## CH2NH adsorbed on the Co/Si-terminated CoSi(100) surface
rev-vdW-DF2 results
shortest interfacial C–Co bond, adsorbate C to surface Co: 2.00 Å
shortest interfacial N–Si bond, adsorbate N to surface Si: 1.86 Å
shortest interfacial N–Co bond, adsorbate N to surface Co: 2.00 Å
d(C–H) in the adsorbate: 1.09 Å
d(C–N) in the adsorbate: 1.40 Å
d(N–H) in the adsorbate: 1.03 Å

## F impurity at the Σ9 (221)[1-10] symmetric tilt grain boundary in face-centered cubic Rh, 1 solute atom per 0.87 nm²
GGA-PBEsol results
remark: only its sign in r2SCAN was checked against measurements
solute-induced change in the work of separation per solute atom in the Rice-Wang model, solute staying where cleavage leaves it (negative = embrittling): -2.03 eV

## TiSi2 (Cmcm), Ti-Si divacancy
r²SCAN results
remark: this method missed its lab check on diffusion in compounds
effective energy of formation of the defect at 300 °C, stoichiometric crystal: 1.99 eV

## zinc-blende GaAs (F-43m), nearest-neighbor B_Ga–V_As pair, lowest-energy configuration for each charge state
r²SCAN results
ΔV_rel (q = +3, EF = EV): 8.1 Å³
relaxation volume at charge +3, Fermi level at the bottom of the conduction band: 61.3 Å³
strain derivative of the defect formation energy, dE_f/dε, for biaxial tension in the (001) plane, q = +3, EF at the VBM: -42 meV/%
lowest slope of formation energy vs. tensile strain among defect orientations, uniaxial stress along [110], charge +3, Fermi level at the valence band maximum: -43 meV/%
upper limit over orientations of the formation energy vs. tensile strain slope, uniaxial stress along [110], charge +3, Fermi energy at the valence band edge: 1 meV/%

## an interstitial N2 molecule in amorphous In-Ga-Zn oxide (In:Ga:Zn = 2:1:3), charge 0, as an N2 molecule, with N bonded to no metal, and N bonded to Zn at 2.20 Å
r²SCAN results
remark: a learned potential made the glass
internuclear separation of the bonded N–N pair: 1.098 Å
highest harmonic vibrational frequency of the defect atoms (host fixed): 2342 1/cm
mean Bader charge on those nitrogen atoms: -0.06 e

## the reaction BF* → B* + F* on Mo(110)
harmonic transition-state theory on RPBE//rev-vdW-DF2 results
log10(k1/s⁻¹), forward step, T = 200 °C: -3.7
log10(k1/s⁻¹), forward step, T = 300 °C: -0.9
log10(k1/s⁻¹), forward step, T = 400 °C: 1.1
base-10 logarithm of the per-site reverse rate constant in s⁻¹ at 300 °C and unit coverages: 4.3

## α-quartz SiO2(0001) with 9.7 F per nm², recoil ejection of F from the surface, individual trajectory of fluorine recoiling perpendicularly outward from the very top of the slab, initial kinetic energy 8.681 eV, 1 F–Si bond to the surface, 0 K, 1.44 nm² cell
r2SCAN molecular dynamics results
sphere-integrated magnetic moment on the F after 5.97 fs: 0.00 μ_B
sphere-integrated magnetic moment on the F after 13.07 fs: 0.00 μ_B
sphere-integrated magnetic moment on the F after 22.09 fs: 0.36 μ_B
sphere-integrated magnetic moment on the F after 33.62 fs: 0.58 μ_B
sphere-integrated magnetic moment on the F after 47.55 fs: 0.64 μ_B
sphere-integrated magnetic moment on the F after 63.38 fs: 0.62 μ_B

## H-capped Si(111) with H bonded 1:1 to the top-layer Si atoms, C atom (in C9H24HfN3; bonded to 2 H, N and C; one of 3 alike) of the adsorbed product of the step Si-H* + Hf(NEtMe)4 → Si-Hf(NEtMe)3* + HNEtMe, adsorbed at a surface density of 0.87 × 10¹⁴ per cm²
PBEsol ΔSCF on r2SCAN+rVV10 geometries results
remark: its lab check passed, but had no case like this; the product may have lower forms
C 1s core-electron binding energy (CEBE) from the adsorbate-free substrate's vacuum level on a scale anchored to one measured line: 290.89 eV

## reaction Ru(EtCp)(dmpd)* → Ru(dmpd)* + (EtCp)* on Ru(0001) precovered with 1.3 (EtCp) per nm², 1.59 nm² cell, dmpd: 2,4-dimethylpentadienyl
optB88-vdW//rev-vdW-DF2 results
remark: the same calculation in rev-vdW-DF2 missed its lab check on clean surfaces' barriers; any barrier to entering the layer is left out; DFT didn't follow the whole path; the saddle is mainly another motion than the bond's breaking
transition-state energy relative to the gas-phase reactant: -0.11 eV

## germanium-doped ZrO2, monoclinic P21/c polymorph, 6.25% cation-site doping, fully relaxed, single Zr30Ge2O64 SQS
LDA results
remark: not checked against measurements
average ion-clamped dielectric constant ε∞: 5.26

## anti-NiAs-type RhB
r²SCAN results
remark: not checked against measurements
(ħω_p,a)²: 20.9 eV²
square of the intraband plasma energy along the c axis: 28.0 eV²

## gaseous Si(iPr)F3⁻, doublet, anion of: trifluoro(isopropyl)silane
ωB97X-D3(BJ) results
remark: the ion is at best metastable
widest F–Si–F angle: 163 °

## substrate-free 1L 2H-WSe2 containing an intralayer Mo interstitial
rev-vdW-DF2 results
remark: the same atoms are lower as another defect; not checked against measurements
formation energy for charge state q = 0, with μ_Mo from body-centered cubic Mo: 5.11 eV

## CH adsorbed on Ni/Si-terminated NiSi(010) (axes b < a < c)
rev-vdW-DF2 results
shortest interfacial C–Si bond, adsorbate C to surface Si: 1.84 Å
shortest interfacial C–Ni bond, adsorbate C to surface Ni: 2.12 Å
d(C–H) in the adsorbate: 1.10 Å

## gaseous TaO2H⁻, doublet, anion of: hydridodioxotantalum
ωB97X-D3(BJ) results
harmonic normal-mode frequency no. 1 of 6 counted from the lowest: 278 1/cm
harmonic normal-mode frequency no. 2 of 6 counted from the lowest: 389 1/cm
harmonic normal-mode frequency no. 3 of 6 counted from the lowest: 602 1/cm
harmonic normal-mode frequency no. 4 of 6 counted from the lowest: 892 1/cm
harmonic normal-mode frequency no. 5 of 6 counted from the lowest: 954 1/cm
harmonic normal-mode frequency no. 6 of 6 counted from the lowest: 1647 1/cm

## isolated neutral Li–Tc atom pair, lowest-energy state found, with respect to the isolated atoms
scalar-relativistic PBE0 results
remark: not checked against measurements
interaction potential at an internuclear distance of 1.4 Å: 4.231 eV
interaction potential at an internuclear distance of 1.5 Å: 2.721 eV
interaction potential at an internuclear distance of 1.6 Å: 1.713 eV
interaction potential at an internuclear distance of 1.8 Å: 0.592 eV
interaction potential at an internuclear distance of 2 Å: -0.387 eV
interaction potential at an internuclear distance of 2.2 Å: -0.910 eV